DFT results

According to PBE0-D3(BJ)/SMD//B3LYP-D4, the aqueous cleavage of the Si-Si bond of SiH2(OH)-SiF3 (a cluster model of silicon) by water (3 further explicit waters, in pure water, an alternative to the lowest path found, associative path) (remark: this method missed its lab check; the vibrations don't confirm a saddle) has a ΔG‡ at 25 °C (maximum rise in G from the reactants or any prior minimum) of 56.8 kJ mol⁻¹.
According to ωB97M-V/SMD//B3LYP-D4, the aqueous cleavage of the Si-Si bond of SiF-Si under the dimer of a nine-atom cage cut from Si(100) and capped with H (a cluster model of silicon) by F⁻ (3 additional explicit water molecules, 1 M etchant, associative pathway, not the lowest path found) (remark: this method missed its lab check; rough, as a constrained structure stands in for a saddle) has a ΔG‡ at 25 °C (maximum rise in G from the reactants or any prior minimum) of 65.9 kJ mol⁻¹.
According to PBE0-D3(BJ)/SMD//B3LYP-D4, aqueous-phase Si–N bond breaking by H<sub>3</sub>PO<sub>4</sub> in silicon nitride modeled by the Si(NH<sub>2</sub>)F<sub>2</sub>-NH<sub>2</sub> cluster (associative pathway, 3 additional explicit waters, etchant concentration 1 mol/L) (remark: this method missed its lab check; ωB97M-V's Si-N barriers are far below those from measured etch rates) has a ΔG‡ at 25 °C (maximum rise in G from the reactants or any prior minimum) of 57.8 kJ mol⁻¹ and a log10 k (Eyring, per bond, k in s⁻¹, 25 °C, 1 M etchant) of 2.7.
At the ωB97M-V/C-PCM//B3LYP-D4 level, the aqueous cleavage of the Si-O bond of Si(OSiH3)2(OH)-OSiH3 (a cluster model of SiO2) by water (helped by acetic acid) (associative pathway, 3 additional explicit waters, etchant concentration 1 mol/L) (remark: this method missed its lab check) shows a ΔG‡ at 25 °C (maximum rise in G from the reactants or any prior minimum) of 90.3 kJ mol⁻¹ and a log10 k (Eyring, per bond, k in s⁻¹, 25 °C, 1 M etchant) of -3.0.
According to DLPNO-CCSD(T)/CBS//B3LYP-D4 plus ωB97M-V/SMD solvation, the aqueous cleavage of the W-O bond of WO2(OH)-OWO2OH (a cluster model of WO3) by HF (3 further explicit waters, etchant at 1 mol/L, an alternative to the lowest path found, a path on which the metal first binds the new group) (remark: this method missed its lab check; the metal has fewer neighbors than in many solids, so may react far more easily than its film; the metal may hold too few waters; ωB97M-V's barriers on metals are below measured ones; forms with a further bridge, which can be much lower, were left out) has a ΔG‡ at 25 °C (maximum rise in G from the reactants or any prior minimum) of 60.2 kJ mol⁻¹.
At the ωB97M-V/SMD//B3LYP-D4 level, the aqueous Ge(SiH<sub>3</sub>)<sub>2</sub>(OH)-SiH<sub>3</sub> + OH⁻ reaction (Ge–Si cleavage, SiGe cluster model) (3 additional explicit water molecules, 1 M etchant, direct pathway without adduct formation) (remark: this method missed its lab check; ωB97M-V's barriers for Ge and SiGe are far above those from measured etch rates) shows a ΔG‡ at 25 °C (maximum rise in G from the reactants or any prior minimum) of 87.4 kJ mol⁻¹, a log10 k (Eyring, per bond, k in s⁻¹, 25 °C, 1 M etchant) of -2.5 and a log_10 of the second-order transition-state theory rate constant per bond in M⁻¹ s⁻¹ (25 °C, dilute limit) of -2.5.
According to ωB97M-V/C-PCM//B3LYP-D4, HF<sub>2</sub>⁻-mediated Si–N bond breaking in the Si(NH<sub>2</sub>)<sub>2</sub>F-NHSiH<sub>3</sub> cluster model of silicon nitride in water (second alternative to the lowest reaction path found, via an associative mechanism, 2 extra explicit waters, c(etchant) = 1 mol/L) (remark: this method missed its lab check; ωB97M-V's Si-N barriers are far below those from measured etch rates) has a ΔG‡ at 25 °C (maximum rise in G from the reactants or any prior minimum) of 63.6 kJ mol⁻¹.
According to LC-ωPBE-D3(BJ)/SMD//B3LYP-D4, the aqueous cleavage of the Si-N bond of Si(OH)3-N(SiH3)2 (a cluster model of silicon nitride) by HF with HCl (3 further explicit waters, etchant at 1 mol/L, its parts already together, associative path) (remark: this method missed its lab check; ωB97M-V's Si-N barriers are far below those from measured etch rates) has a ΔG‡ at 25 °C (maximum rise in G from the reactants or any prior minimum) of 56.1 kJ mol⁻¹ and a per-bond log10 TST rate (rate in s⁻¹) for 1 M preassociated etchant at T = 25 °C of 3.0.
According to PBE0-D3(BJ)/SMD//B3LYP-D4, Si–O bond cleavage in Si(OCH<sub>3</sub>)<sub>2</sub>(CH<sub>2</sub>CH<sub>2</sub>CH<sub>3</sub>)-OCH<sub>3</sub> via acid hydrolysis with H<sub>3</sub>O⁺ in water (associative pathway, 3 additional explicit waters, etchant concentration 1 mol/L) (remark: this method missed its lab check; probably too high, as the hydronium must stay beside the bond) has a ΔG‡ at 25 °C (maximum rise in G from the reactants or any prior minimum) of 90.3 kJ mol⁻¹ and a log10 k (Eyring, per bond, k in s⁻¹, 25 °C, 1 M etchant) of -3.0.
At the LC-ωPBE-D3(BJ)/SMD//B3LYP-D4 level, the Ti-N bond-breaking reaction in wet etching of an oxidized titanium nitride surface (modeled as the cluster Ti(OH)<sub>3</sub>-NH<sub>2</sub>) by aqueous H<sub>3</sub>PO<sub>4</sub> (+3 explicit H₂O, c(etchant) = 1 mol/L, metal first coordinates the entering group, alternative to the most favorable path found) (remark: this method missed its lab check; the metal has fewer neighbors than in many solids, so may react far more easily than its film; the metal may hold too few waters; ωB97M-V's barriers on metals are below measured ones) shows a ΔG‡ at 25 °C (maximum rise in G from the reactants or any prior minimum) of 56.0 kJ mol⁻¹.
At the PBE0-D3(BJ)/SMD//B3LYP-D4 level, the aqueous cleavage of the Si-O bond of SiF2-O in the ring SiF2O(SiH2O)4 (a cluster model of SiO2) by F⁻ (associative pathway, 3 additional explicit waters, etchant concentration 1 mol/L) (remark: this method missed its lab check) shows a ΔG‡ at 25 °C (maximum rise in G from the reactants or any prior minimum) of 45.5 kJ mol⁻¹ and a log10 k (Eyring, per bond, k in s⁻¹, 25 °C, 1 M etchant) of 4.8.
According to ωB97M-V/SMD//B3LYP-D4, the aqueous cleavage of the Si-As bond of SiH2(OH)-AsH2 (a cluster model of arsenic-doped silicon) by OH⁻ (3 further explicit waters, etchant at 1 mol/L, associative path) (remark: this method missed its lab check) has a ΔG‡ at 25 °C (maximum rise in G from the reactants or any prior minimum) of 52.3 kJ mol⁻¹, a log10 k (Eyring, per bond, k in s⁻¹, 25 °C, 1 M etchant) of 3.6 and a log_10 of the second-order transition-state theory rate constant per bond in M⁻¹ s⁻¹ (25 °C, dilute limit) of 5.7.
According to LC-ωPBE-D3(BJ)/SMD//B3LYP-D4, H<sub>3</sub>O⁺-mediated hydrolysis of the Si–C bond of the SiC or SiCO model cluster Si(OH)<sub>3</sub>-CH<sub>2</sub>CH<sub>2</sub>SiH<sub>3</sub> in water (microsolvated by 3 additional H2O, c(etchant) = 1 mol/L, dissociative path) (remark: this method missed its lab check; probably too high, as the hydronium must stay beside the bond) has a ΔG‡ at 25 °C (maximum rise in G from the reactants or any prior minimum) of 186.2 kJ mol⁻¹ and a log10 k (Eyring, per bond, k in s⁻¹, 25 °C, 1 M etchant) of -19.8.
According to r²SCAN-D4/SMD//B3LYP-D4, the aqueous cleavage of the Si-O bond of Si(CH3)2(CH2OC(O)(C(CH3)(=CH2)))-OCH3 by acid hydrolysis with H3O⁺ (associative pathway, 3 additional explicit waters, etchant concentration 1 mol/L) (remark: this method missed its lab check) has a ΔG‡ at 25 °C (maximum rise in G from the reactants or any prior minimum) of 56.8 kJ mol⁻¹ and a log10 k (Eyring, per bond, k in s⁻¹, 25 °C, 1 M etchant) of 2.8.
According to LC-ωPBE-D3(BJ)/SMD//B3LYP-D4, aqueous-phase silicon–nitrogen bond cleavage by H<sub>3</sub>PO<sub>4</sub> in hydrogen-rich nitride or polysilazane modeled as the SiH<sub>3</sub>–NHSiH<sub>3</sub> cluster (3 additional explicit water molecules, 1 M etchant, direct pathway without adduct formation) (remark: this method missed its lab check; ωB97M-V's Si-N barriers are far below those from measured etch rates) has a ΔG‡ at 25 °C (maximum rise in G from the reactants or any prior minimum) of 53.5 kJ mol⁻¹ and a log10 k (Eyring, per bond, k in s⁻¹, 25 °C, 1 M etchant) of 3.4.
According to r²SCAN-D4/SMD//B3LYP-D4, W-O bond breaking by acid hydrolysis (H<sub>3</sub>O⁺, aqueous) in the WO<sub>2</sub>(OH)-OWO<sub>2</sub>OH cluster model of WO<sub>3</sub> (3 additional explicit water molecules, 1 M etchant, hydrolysis) (remark: this method missed its lab check; probably too high, as the hydronium must stay beside the bond; the metal has fewer neighbors than in many solids, so may react far more easily than its film; the metal may hold too few waters; ωB97M-V's barriers on metals are below measured ones; forms with a further bridge, which can be much lower, were left out) has a ΔG‡ at 25 °C (maximum rise in G from the reactants or any prior minimum) of 51.0 kJ mol⁻¹ and a log10 k (Eyring, per bond, k in s⁻¹, 25 °C, 1 M etchant) of 3.9.